r2SCAN+rVV10 gives tetragonal W₅Si₃ (110)/tetragonal AlInAs₂ (100) [zincblende (110)] a shortest distance across of 2.39 Å and an interface dipole of 0.287 eV.
r2SCAN+rVV10 predicts that Imma BaAg2(011) on I-42d AgAlSe2(101) has a shortest distance across of 2.65 Å and an interface dipole of -2.00 eV.
r2SCAN+rVV10 predicts that cubic Ag (110)/rhombohedral RbLuSe₂ (0001), fit 2 has a shortest distance across of 3.47 Å and an interface dipole of 2.64 eV.
r2SCAN+rVV10 gives Fm-3m Cu(111) on Pnma GeSe(100) a shortest distance across of 2.44 Å and an interface dipole of 0.500 eV.
r2SCAN+rVV10 predicts that tetragonal MoSi₂ (101)/cubic Bi₄Si₃O₁₂ (110), fit 2 has a shortest distance across of 1.67 Å and an interface dipole of 0.688 eV.
r2SCAN+rVV10 predicts that cubic ZrC (100)/monoclinic HfSe₃ (001) has a shortest distance across of 3.00 Å and an interface dipole of -1.20 eV.
r2SCAN+rVV10 gives Cmcm Hf3AlN(001) on Fm-3m K2Se(110) a shortest distance across of 2.66 Å and an interface dipole of 1.75 eV.
r2SCAN+rVV10 predicts that cubic RaF₂ (111)/cubic Si (111) has a shortest distance across of 1.66 Å.
r2SCAN+rVV10 gives trigonal MgO₂H₂ (0001)/cubic Si (100), fit 2 a shortest distance across of 2.53 Å and an interface dipole of -0.632 eV.
r2SCAN+rVV10 gives cubic ScAl₃ (100)/tetragonal ZnF₂ (110) a shortest distance across of 1.87 Å and an interface dipole of -1.62 eV.
r2SCAN+rVV10 gives monoclinic TaSe₃ (001)/orthorhombic ZrO₂ (110) a shortest distance across of 1.89 Å and an interface dipole of 1.87 eV.
r2SCAN+rVV10 gives cubic CuS₂ (100)/tetragonal BaHfN₂ (001) a shortest distance across of 3.21 Å and an interface dipole of 3.17 eV.
r2SCAN+rVV10 gives hexagonal Ti₅Si₃ (0001)/hexagonal Si₃N₄ (0001) a shortest distance across of 2.10 Å and an interface dipole of -1.23 eV.
r2SCAN+rVV10 gives cubic Nb (110)/tetragonal Ba₃In₂O₆ (001) a shortest distance across of 1.96 Å and an interface dipole of 2.21 eV.
r2SCAN+rVV10 gives W (100) [Im3̄m]/cubic MgO (100) a shortest distance across of 2.36 Å and an interface dipole of 2.52 eV.
r2SCAN+rVV10 gives Fm-3m Ag(100) on Pnma Mg2SiO4(100) a shortest distance across of 2.45 Å and an interface dipole of 1.15 eV.
r2SCAN+rVV10 gives cubic Pd (100)/cubic ZnAl₂O₄ (100), fit 3 a shortest distance across of 2.12 Å and an interface dipole of -0.942 eV.
r2SCAN+rVV10 gives cubic Ta (110)/rhombohedral RbDyS₂ (101̄4), fit 2 a shortest distance across of 2.56 Å and an interface dipole of 2.73 eV.
r2SCAN+rVV10 predicts that hexagonal Mg (101̄0)/trigonal BaMg₂As₂ (101̄1) has a shortest distance across of 2.74 Å and an interface dipole of 0.968 eV.
r2SCAN+rVV10 gives cubic Na (100)/cubic CoO (100) a shortest distance across of 2.36 Å and an interface dipole of -0.431 eV.
r2SCAN+rVV10 predicts that F-43m GaP(110) on Cmc21 SrBi2Ta2O9(100), fit 2 has a shortest distance across of 1.63 Å.
r2SCAN+rVV10 predicts that orthorhombic Nb₂C (011)/monoclinic Ca₃WO₆ (001) has a shortest distance across of 2.04 Å and an interface dipole of 0.932 eV.
r2SCAN+rVV10 predicts that tetragonal Hg₂GeSe₄ (001)/cubic Si (100) has a shortest distance across of 2.25 Å and an interface dipole of 0.199 eV.
r2SCAN+rVV10 gives Pm-3m MgAg(110) on Fm-3m CaF2(111) a shortest distance across of 2.07 Å and an interface dipole of 1.55 eV.